{"formula": "OH on the bare TaC(100) surface", "case": "molecular adsorption, coverage 0.78 nm⁻²", "xc": "vdW-DF2", "shortest O(adsorbate)-Ta(surface) bond length [Å]": 1.96}